{"compound": "LiCl (11-20)", "space_group": "P6₃mc", "system": "7.9 Å thick film", "method": "r2SCAN+D4", "CBM depth below vacuum [eV]": 1.30}
{"compound": "PdPt₂SeS₅", "system": "sheet", "method": "hybrid DFT (HSE06)", "remark": "doubtful", "CBM depth below vacuum [eV]": 4.74}
{"compound": "BaAg2SnSe4", "space_group": "I222", "system": "(010) surface, 7.7 Å film", "method": "r2SCAN+rVV10", "CBM depth below vacuum [eV]": 4.09}
{"compound": "tetragonal rutile SnO₂ (001)", "system": "9.7 Å thick film", "lab value": "SnO2 (P42/mnm): electron affinity 4.5 eV", "method": "r2SCAN+rVV10", "CBM depth below vacuum [eV]": 5.96}
{"compound": "GaS", "system": "sheet", "method": "RPBE", "CBM depth below vacuum [eV]": 3.60}
{"compound": "rocksalt ZnO (001)", "system": "14.9 Å thick film", "lab value": "ZnO (P63mc): electron affinity 4.2 eV (approximate)", "method": "HSE06@PBE", "CBM depth below vacuum [eV]": 3.96}
{"compound": "Al₄In₂TeSe₃S₂", "system": "sheet", "method": "DFT-PBEsol", "remark": "doubtful", "CBM depth below vacuum [eV]": 3.97}
{"compound": "β-Si3N4", "space_group": "P63/m", "system": "(0001) surface, 5.8 Å film", "lab value": "Si3N4 (amorphous): electron affinity 2.1 eV", "method": "vdW-DF-cx", "CBM depth below vacuum [eV]": 3.88}